ωB97M(2) with measured sublimation enthalpies predicts that the reaction Ru(acac)3(g) + 69/4 O2(g) → Ru(s) + 15 CO2(g) + 21/2 H2O(g) (acac: acetylacetonate) (remark: the same calculation in ωB97M-V missed its lab check) has a reaction enthalpy at 298 K of -74.88 eV.
ωB97M-V with measured sublimation enthalpies gives the reaction Rh(hfac)(CO)2(g) + 9/2 H2(g) + 3/2 O2(g) → Rh(s) + CF3CHO(g) + CO2(g) + 3 CO(g) + CH4(g) + H2O(g) + 3 HF(g) (hfac: hexafluoroacetylacetonate) (remark: this method missed its lab check) a reaction enthalpy at 298 K of -8.02 eV.
CCSD(T) with measured sublimation enthalpies gives the reaction 1/4 [CuCl]4(g) + 1/2 H2(g) → Cu(s) + HCl(g) a reaction enthalpy at 298 K of 0.22 eV.
ωB97M-V with measured sublimation enthalpies and rev-vdW-DF2's formation energy of the solid gives the reaction TiI4(g) + 5 SiH4(g) → TiSi2(s) + 3 SiH3I(g) + 11/2 H2(g) + 1/2 I2(g) (remark: this method missed its lab check) a reaction enthalpy at 298 K of -0.75 eV.